[WC] Mg2BN2Br, (010) film, about 10 Å thick, with P for the outermost B: ionisation energy = 4.7 eV
[DFT-LDA] KClF2 [R-3m], (11-20)-oriented surface, d_slab = 8.6 Å: ionisation energy = 6.5 eV
[r²SCAN] ordered In0.8Ga0.2As [I-4], (100)-oriented surface, d_slab = 14.2 Å: ionisation energy = 4.8 eV
[HISS] Sn2Si5C [Cm], (010)-oriented surface, d_slab = 3.9 Å (remark: doubtful: this k-mesh is coarse for a metal): ionisation energy = 5.1 eV
[r2SCAN+rVV10] KZn4P3 [R-3m], (11-20) surface, 4.0 Å film: ionisation energy = 4.4 eV
[r²SCAN] scheelite-type ErVO4, (001)-oriented surface, d_slab = 8.3 Å: ionisation energy = 7.5 eV
[rVV10] Mg2Ga2S2Se3 [P-3m1], atomically thin sheet, 2-layer stack: ionisation energy = 5.0 eV
[r²SCAN] Sr3Cu2O5 [Immm], (010)-oriented surface, d_slab = 7.8 Å: ionisation energy = 3.8 eV
[HSE] BaSrSbI [R3m], (11-20)-oriented surface, d_slab = 4.9 Å: ionisation energy = 3.9 eV
[r²SCAN] B2PSb [R3m], (11-20)-oriented surface, d_slab = 3.5 Å: ionisation energy = 5.6 eV
[HSE] wolframite-type MgMoO4, (010)-oriented surface, d_slab = 17.1 Å: ionisation energy = 7.9 eV
[r²SCAN] AgF2H [R-3m], (11-20)-oriented surface, d_slab = 7.4 Å: ionisation energy = 6.3 eV
[r2SCAN+D3(BJ)-ATM+SOC] Zr2N2O [I4/mmm], (101) surface, 7.5 Å film: ionisation energy = 5.1 eV
[DFT-LDA] CsC2N5 [C2/c], (001)-oriented surface, d_slab = 15.0 Å: ionisation energy = 6.6 eV
[GGA-PBEsol] CdHg2ZnS4 [I-42m], (100)-oriented surface, d_slab = 8.6 Å: ionisation energy = 6.2 eV
[SOGGA] wolframite-type GaTaO4 [P2/c], (010) surface, 5.6 Å film (remark: doubtful: the cells may differ in a second way, such as a distortion that only some of them made, so their differences needn't come from the stated change): ionisation energy = 7.3 eV
[r²SCAN] Cs2RhF4Cl2 [I4/mmm], (100)-oriented surface, d_slab = 13.8 Å: ionisation energy = 6.6 eV
[HSE] GdPdSb [P63mc], (10-10)-oriented surface, d_slab = 7.9 Å: ionisation energy = 4.5 eV
[r²SCAN] SrCuBi [P-6m2], (11-20)-oriented surface, d_slab = 4.5 Å: ionisation energy = 3.1 eV
[HSE] ZrMoO4 [I41/amd], (110) surface, 7.0 Å film: ionisation energy = 4.7 eV
[GGA-PBEsol] SrW2O6 [C2/m], (010)-oriented surface, d_slab = 4.4 Å: ionisation energy = 6.4 eV
[HISS+SOC] In3P2Sb [Cmc21], (110)-oriented surface, d_slab = 12.7 Å: ionisation energy = 5.5 eV
[r²SCAN] ThS2 [Fm-3m], (111) surface, 11.4 Å film: ionisation energy = 6.4 eV
[DFT-LDA] Sn6SSe5 [C2/m], (010)-oriented surface, d_slab = 12.6 Å: ionisation energy = 4.7 eV